rev-vdW-DF2 gives a graphene-supported single Hf adatom (remark: the same calculation in r2SCAN+rVV10 missed its lab check on metal adatoms; functionals disagree on its spin) an atomic adsorption energy with respect to the isolated atom (negative means binding) of -1.630 eV.
ωB97M-V//ωB97X-D3(BJ) predicts that the gas-phase dissociative electron attachment e⁻ + WO2H(OiPr) → W(O)H(OiPr) + O⁻ (remark: not checked against measurements) has a thermodynamic threshold (T = 0 K) of 5.82 eV.
one-shot HSE06 on r2SCAN+rVV10 orbitals and geometries predicts that a slab model of the monoclinic HfO2 (-111) surface (P21/c, free-standing, 6 cation layers) (clean surfaces, 2 Dy substituting for Hf and 1 O vacancy per 44 Å² cell, dopants in the subsurface (second) cation layer) (remark: not checked against measurements) has a solution energy (taking up bixbyite Dy2O3 and giving off monoclinic HfO2) of 0.456 eV per Dy.
r2SCAN+rVV10 predicts that the reaction B-C + HF → B-F + H-C of one molecule with one B-C bond in amorphous SiBCN (hydrogen content 8 at.%, cell composition Si28B24N54C8H10) (typical-bond average, N = 3) (remark: this method missed its lab check on reaction energies; the glass is a bond-switching model; this glass's gap and easiest reactions may be those of defects; many such bonds gave no path) has an E(product) − E(empty glass) − E(free molecule) of -0.77 eV.
PBEsol gives Be-doped layered hexagonal ZnO (41.7% of cation sites, layers held flat) (0 GPa, Zn28Be20O48 quasirandom supercell, single configuration) (remark: not checked against measurements) an a-axis lattice constant of 3.076 Å and a lattice parameter c of 4.836 Å.
LAK on r2SCAN geometries gives an O atom (bonded to 1 Ga and 2 Zn; to 1 In, 1 Ga and 2 Zn without the defect; 2.96 Å from the defect) at interstitial H (charge -1; as H on metal; nearest metals Zn at 1.6 Å, Zn at 1.7 Å, Zn at 2.9 Å, In at 2.9 Å and Ga at 3.0 Å) in amorphous In-Ga-Zn-O (In:Ga:Zn = 5:1:3) (remark: such values missed their lab check; a learned potential made the glass; usually not the lowest form at this charge) a nuclear quadrupole coupling constant C_Q of ¹⁷O of -2.10 MHz.
r2SCAN+rVV10 predicts that the reaction Hf(OtBu)4 → C16H35HfO4* + H* (by C-H scission; Hf(OtBu)4 = tetrakis(tert-butoxo)hafnium) at a full inhibitor layer of butanethiol (bound by BuSH → C4H9* + S* + ½ H2; 2.7 per nm²), less one molecule per cell, on bare W(110) (1.48 nm² cell) (remark: not checked against measurements) has a transition-state level, with the zero of energy at the separated reactants of -0.38 eV, an energy barrier with respect to the adsorbed state of 0.87 eV, a transition-state destabilization by the inhibitor (positive if raised), inhibited minus uninhibited surface at their respective best sites of 2.53 eV and an energy of the adsorbed products relative to the separated reactants of -1.66 eV.
HSE06 on r2SCAN+rVV10 geometries predicts that HfO2 in the orthorhombic Pbcn structure with 6.25% Ce substitution on the cation sublattice (in-plane cell vectors of the polar phase's (111) plane scaled by +2% biaxial strain, own orientation of lowest energy, one special quasi-random Hf30Ce2O64 cell) (remark: not checked against measurements) has a total energy difference with respect to the Pca2_1 ferroelectric film of 6.3 meV per formula unit.
HSE06 on r2SCAN geometries gives a Ga atom (neighbours O at 1.82, 1.83 and 1.89 Å; nearest metal Ga at 2.72 Å; 1.71 Å from the defect) with the most spin in its sphere at an O vacancy (charge +1; the missing O was bonded to 3 Ga; nearest metals Ga at 1.6 Å, Ga at 1.7 Å, Ga at 2.6 Å, Ga at 3.3 Å and Ga at 3.4 Å) in amorphous oxide of Ga and Zn in the atomic ratio 5:1 (remark: not checked against measurements; a learned potential made the glass; the structure isn't a minimum in HSE06; this method's Ga and In couplings were 30 to 70% too small in two measured radicals; the isotropic part lacks core polarization; this form is never the stable one in HSE06) an isotropic component of the ⁶⁹Ga hyperfine coupling tensor of 968 MHz, a smallest-magnitude principal value of the ⁶⁹Ga hyperfine tensor of 904 MHz, a gallium-69 principal hyperfine parameter A of intermediate magnitude of 906 MHz and a largest-magnitude principal component of the gallium-69 hyperfine interaction of 1094 MHz.
LC-ωPBE-D3(BJ)/SMD//B3LYP-D4 gives the aqueous cleavage of the Ge-O bond of Ge(OH)3-OSiH3 (a cluster model of SiGe's oxide) by NH3 (3 further explicit waters, etchant at 1 mol/L, associative path) (remark: this method missed its lab check; the change with temperature is unreliable) a decadic logarithm of the Eyring–Polanyi rate per bond in s⁻¹ at 80 °C with etchant at 1 mol dm⁻³ of 0.5.
HSE06 predicts that interstitial Ar in alpha-GeTe [R3m] (remark: the carriers may be the host's own; a charge may not be stable; a lower state may be missing; the guest may have taken a host atom's site; spin-orbit coupling matters here, and is left out; this method missed its lab check) has a (0/2-) thermodynamic transition level above the valence band edge of 0.49 eV and a (0/2-) thermodynamic transition level below the conduction band edge of 0.24 eV.
r2SCAN+rVV10 predicts that a wurtzite AlN(0001) capacitor with short-circuited Cu(110) electrodes (8 cation planes thick, fcc Cu strained to fit the film, abrupt single-domain model, at the interface that the polarization points away from) (remark: not checked against measurements) has a N(film)–Cu(electrode) contacts per unit interface area of 13.2 per nm², a shortest contact distance between film N and electrode Cu atoms of 1.92 Å, an average N(film)–Cu(electrode) contact distance of 2.03 Å, an Al(film)–Cu(electrode) contacts per unit interface area of 19.2 per nm², a shortest contact distance between film Al and electrode Cu atoms of 2.54 Å and an average Al(film)–Cu(electrode) contact distance of 2.81 Å.
RPBE//rev-vdW-DF2 predicts that the reaction Ru(EtCp)(dmpd)* → Ru(CH3C(CH)CHC(CH2)CH3)(EtCp)* + H* on Ru(0001) precovered with 0.6 dmpd per nm² (1.59 nm² cell, dmpd: 2,4-dimethylpentadienyl) (remark: any barrier to entering the layer is left out) has an ETS relative to the gas-phase reactant of 2.77 eV.
ωB97M-V//ωB97X-D3(BJ) gives electron-impact ion-pair formation from gas-phase Bi(SH) giving Bi⁺ + SH⁻ (remark: not checked against measurements; an atom's spin-orbit lowering may be too small) a thermodynamic threshold (T = 0 K) of 7.25 eV.
HSE06 gives I on Te's site in free-standing monolayer 2H-MoTe2 (remark: such sites, shapes and spins missed their lab check) a Bader charge on I (q = -1) of -0.34 e.
HSE06 ΔSCF on r2SCAN+rVV10 geometries gives an Al atom (in C4H10Al; bonded to 2 C, and to 2 Si of the surface) of reacted AlEt3 (split into C4H10Al (on Si) and C2H5 (on Si)) on clean Si(100)-p(2×2) with buckled dimers (adsorbate coverage of 0.85 per nm²) (remark: its lab check passed, but had no case like this; its calibration, in a metal, may not carry over; other products may be lower) an Al 2p3/2 BE (vs. E_vac of the adsorbate-free surface, one-point calibration to experiment) of 77.11 eV.
r2SCAN+rVV10//rev-vdW-DF2 gives SiHI3 on MnP-type RhSi(011), Si-terminated, in the b < a < c axis setting (remark: the same calculation in rev-vdW-DF2 missed its lab check on binding energies; some starts fell apart, so it may be short-lived) an adsorption free energy in the harmonic approximation at 200 °C and 10 Pa of 0.40 eV, an adsorption free energy in the harmonic approximation at 300 °C and 10 Pa of 0.66 eV and an adsorption free energy in the harmonic approximation at 400 °C and 10 Pa of 0.93 eV.
B2GP-PLYP-D3(BJ)//ωB97X-D3(BJ) gives gaseous IrBr4 (name: iridium tetrabromide) (remark: not checked against measurements) a negative-ion vertical detachment energy of 4.37 eV.
harmonic transition-state theory on RPBE//rev-vdW-DF2 predicts that the reaction RuCp2* → Ru(Cp)* + (Cp)* on Al-terminated RuAl(100) (remark: the saddle is mainly another motion than the bond's breaking; the reactant is unbound in this method, so this means little) has a log10 of the forward rate coefficient in s⁻¹ at 200 °C of -8.6, a log10 of the forward rate coefficient in s⁻¹ at 300 °C of -5.1 and a log10 of the forward rate coefficient in s⁻¹ at 400 °C of -2.5.
PBE0-D3(BJ) predicts that gaseous [TaF5]2 has a shortest Ta-F bond length (center to ligand) of 1.831 Å, a longest Ta–F distance from central atom to ligand of 2.090 Å, an IAO atomic charge at the Ta centre of 2.25 e, a Bader partial charge on the Ta centre of 3.29 e and a separation of the two central atoms of 3.418 Å.
LDA on r2SCAN+rVV10 geometries gives a shorted capacitor of tetragonal (P4mm) PbTiO3 (001) between SrO-ended SrRuO3(001) electrodes (13 cation planes thick, ending in TiO2, cubic perovskite SrRuO3 strained to fit the film, abrupt single-domain model, polarity named as it started) (remark: not checked against measurements; the film lost most of its polarization as it relaxed; sensitive to spin; a band edge may be pinned at the Fermi level) an E⊥ in the film (normal to the film plane, negative if opposing P) of -2.0 MV/cm.
rev-vdW-DF2 predicts that RuI3 [Pmmn] (remark: not checked against measurements) has an E_f (from solid Ru and I₂ gas) of -0.36 eV per atom.
r2SCAN predicts that an O atom (bonded to 2 In and 2 Zn; 3.88 Å from the defect) at an O vacancy (charge +2; the missing O was bonded to 1 In, 1 Ga and 1 Zn; nearest metals Ga at 2.3 Å, In at 2.5 Å, Zn at 2.7 Å, Ga at 2.7 Å and Ga at 3.2 Å) in a-InGaZnO4 (remark: not checked against measurements; a learned potential made the glass; without the cell's charged background, about 0.2 eV higher per unit of positive charge; with the core hole its sign may differ) has an initial-state oxygen 1s core-electron binding energy minus its mean value in the film without defects of 0.29 eV and a ΔEB(O 1s, initial state) with respect to the same site in the defect-free cell of 0.15 eV.
r2SCAN+rVV10//rev-vdW-DF2 predicts that decomposition of adsorbed CH2NH to adsorbed CH2 and adsorbed NH on Al/Ni-terminated NiAl(110) (remark: not checked against measurements) has a ΔE_rxn (species adsorbed separately) of -0.19 eV.